Calculated properties

When a Te_C center in 4H-SiC (space group P63mc, #186) (4H polytype, quasi-cubic (k) C site, neutral) is calculated with PBEsol (remark: from a small supercell, whose images affect the defect strongly), the interatomic separation r(Te-Si) for the 2 Si atoms closest to Te is 2.36 Å, the force constant k of the Te–Si stretch (2 nearest Si atoms) is 13.9 eV/Å², the distance between Te and its 3rd closest Si neighbor is 2.37 Å, the k_stretch(Te–Si) for the 3rd nearest Si is 13.0 eV/Å², the distance between Te and its 4th closest Si neighbour is 2.47 Å and the Te–Si stretching force constant for the 4th nearest Si atom is 7.9 eV/Å².